Calculated properties

| compound | symmetry | system | method | density of electronic states g(E) within roughly 0.4 eV on either side of the Fermi level [states/eV per atom] |
|---|---|---|---|---|
| Pt₂GaSi | #11 | - | r2SCAN | 0.216 |
| Pd₁₃Sn₂ | #2 | neutral vacant tin site (Vac_Sn), 30-atom simulation cell | r2SCAN+D3(BJ)-ATM | 1.151 |
| Sr₂PdGa₁₀ | #139 | - | r2SCAN | 0.262 |
| Hf₆Zr₂N | #225 | neutral vacant hafnium site (Vac_Hf), 36-atom simulation cell | LDA | 1.077 |
| Ti₃Nb₂VN₆ | #25 | antimony substitutional on niobium (Sb_Nb) (site 1 of 2), 1 of 8 replaced | PBEsol | 0.465 |
| ordered PtSe₁.₅Te₀.₅ | #6 | - | rVV10 | 0.340 |
| La₃Pt₂ | #148 | - | HSE06 | 0.782 |
| RuNi₂Cu | #187 | - | HSE06 | 0.629 |
| Y₅Ge₃ | #193 | calcium substitutional on yttrium (Ca_Y) (8-fold site), 1 of 20 replaced | N12 | 0.632 |
| NbAu₂ | #139 | - | OFR2 | 0.693 |
| Ga₃Al₃N₅P | #8 | - | PBEsol | 0.029 |
| La₆BiSb₃Te₂ | #2 | potassium substitutional on lanthanum (K_La) (next to 1 Bi, 3 Sb and 2 Te), 1 of 18 replaced | r2SCAN+SOC | 0.335 |